First-principles data

Crystal & Symmetry & Theory & Mean atomic volume [Å^3/atom] \\
\hline
MgAs2O6 & P-31m, No. 162 & DFT-HSE06 & 9.9 \\
LaSbSiO6 & P312, No. 149 & DFT-r2SCAN & 12.6 \\
LiMn2Te3 & P6322 & DFT-r2SCAN & 24.0 \\
InNbO3 & R-3, No. 148 & r²SCANh & 17.8 \\